First-principles data

Calculations on Ba-doped antipolar orthorhombic Pbca HfO$_{2}$ with 3.12% Ba on the cation sites and 1.56% charge-compensating O vacancies on the O sites (ε$_{xx}$ = ε$_{yy}$ = -2% referred to the polar phase's (001) plane, this phase's own lowest-energy orientation, one SQS realization, Hf$_{31}$BaO$_{63}$) with r2SCAN+rVV10 (remark: not checked against measurements) yield a ΔE relative to the polar Pca2_1 film of -49.9 meV per formula unit. With r2SCAN+rVV10, we obtain for P21/c-HfO$_{2}$ (polar-phase (101) in-plane lattice, ε$_{∥}$ = -1%, this phase in its lowest-energy epitaxial orientation) (remark: not checked against measurements; the monoclinic phase is strongly distorted) a ΔE relative to the polar Pca2_1 film of 54.8 meV per formula unit. With DFT (r2SCAN), we obtain for the polar Pca2₁ phase of Hf$_{0.5}$Zr$_{0.5}$O$_{2}$ with 6.25 cat.% Y and compensating vacancies on 1.56% of O sites (ε$_{xx}$ = ε$_{yy}$ = 0% referred to the polar phase's (111) plane, this phase's own lowest-energy orientation, one SQS realization, Hf$_{15}$Zr$_{15}$Y$_{2}$O$_{63}$) (remark: not checked against measurements) a ΔE relative to the polar Pca2_1 film of 0.0 meV per formula unit. With DFT (LDA), we obtain for Si-substituted HfO$_{2}$ (monoclinic, P21/c) with a Si cation fraction of 6.25% (ε$_{xx}$ = ε$_{yy}$ = +1% referred to the polar phase's (001) plane, this phase's own lowest-energy orientation, one SQS realization, Hf$_{30}$Si$_{2}$O$_{64}$) (remark: not checked against measurements; the polar phase is strongly distorted) a ΔE relative to the polar Pca2_1 film of -46.6 meV per formula unit. Calculations on Mg-doped antipolar orthorhombic Pbca ZrO$_{2}$ with 3.12% Mg on the cation sites and 1.56% charge-compensating O vacancies on the O sites (ε$_{xx}$ = ε$_{yy}$ = +1% referred to the polar phase's (111) plane, this phase's own lowest-energy orientation, one SQS realization, Zr$_{31}$MgO$_{63}$) with DFT (LDA) (remark: not checked against measurements) yield a ΔE relative to the polar Pca2_1 film of -4.4 meV per formula unit. With DFT-PBEsol, we obtain for ZrO$_{2}$:Ca (3.12 cat%) in the monoclinic P21/c phase with compensating V_O on 1.56% of sites (ε$_{xx}$ = ε$_{yy}$ = +1% referred to the polar phase's (001) plane, this phase's own lowest-energy orientation, one SQS realization, Zr$_{31}$CaO$_{63}$) (remark: not checked against measurements) a ΔE relative to the polar Pca2_1 film of -46.1 meV per formula unit. With HSE06 on r2SCAN+rVV10 geometries, we obtain for antipolar orthorhombic (Pbca) Hf0.5Zr0.5O2 with La on 6.25% of the cation sites and compensating vacancies on 1.56% of the O sites (clamped to the polar phase's (111) plane at +2% biaxial strain, in its own lowest orientation, one quasi-random Hf15Zr15La2O63 cell) (remark: not checked against measurements) a ΔE relative to the polar Pca2_1 film of -2.6 meV per formula unit. Calculations on Sc-doped antipolar orthorhombic Pbca Hf$_{0.5}$Zr$_{0.5}$O$_{2}$ with 6.25% Sc on the cation sites and 1.56% charge-compensating O vacancies on the O sites (ε$_{xx}$ = ε$_{yy}$ = +2% referred to the polar phase's (111) plane, this phase's own lowest-energy orientation, one SQS realization, Hf$_{15}$Zr$_{15}$Sc$_{2}$O$_{63}$) with r2SCAN+rVV10 (remark: not checked against measurements) yield a ΔE relative to the polar Pca2_1 film of -6.6 meV per formula unit. Calculations on the polar Pca2₁ phase of HfO$_{2}$ with 6.25 cat.% Al and compensating vacancies on 1.56% of O sites (ε$_{xx}$ = ε$_{yy}$ = 0% referred to the polar phase's (001) plane, this phase's own lowest-energy orientation, one SQS realization, Hf$_{30}$Al$_{2}$O$_{63}$) with r2SCAN+rVV10 (remark: not checked against measurements) yield a ΔE relative to the polar Pca2_1 film of 0.0 meV per formula unit. Calculations on HfO$_{2}$:Mg (3.12 cat%) in the monoclinic P21/c phase with compensating V_O on 1.56% of sites (ε$_{xx}$ = ε$_{yy}$ = 0% referred to the polar phase's (001) plane, this phase's own lowest-energy orientation, one SQS realization, Hf$_{31}$MgO$_{63}$) with HSE06 on r2SCAN+rVV10 geometries (remark: not checked against measurements) yield a ΔE relative to the polar Pca2_1 film of -57.6 meV per formula unit.